r2SCAN gives a neutral Se vacancy in TlCuMnSe2 (I-4m2) (25-atom cell) (remark: not the ground state) a mean outward NN displacement Δr around the defect of -0.190 Å and a displacement d_max of the most displaced host atom of 0.400 Å.

r2SCAN gives Cd_Na in NaH3PNO3 (#173) (on 1 of 6 sublattice sites) a total spin moment per cell of 1 μ_B and a largest single-site spin moment (m_max) of 0.355 μ_B.

HSE06 predicts that the (101) surface plane of Mg3Zr4 (#139) (9.1-Å-thick slab) has a theoretical band-gap energy of 0.00 eV.

PBEsol gives neutral Li_i in FrCu3S2 (#164) (simulation box of 36 atoms) (remark: doubtful: the moment doesn't fit the electron count, so bands are partly filled on this k-mesh) a total spin moment per cell of 0.634 μ_B and a largest single-site spin moment (m_max) of 0.010 μ_B.

optB86b-vdW gives LaScTiIr2 (#119) (remark: doubtful: it includes the strain energy of another functional's geometry) a formation energy of -0.79 eV atom⁻¹.

r2SCAN+rVV10 gives Mn2SbVO6 (#14) (remark: not the ground state; doubtful: it includes the strain energy of another functional's geometry) a formation energy of -2.05 eV atom⁻¹.

PET-OMat-S (machine-learned potential) gives MoNi2Si3 (#160) a bulk modulus of 162 GPa.

HSE06 predicts that BaPdAg2 (#166) has a theoretical band-gap energy of 0.00 eV.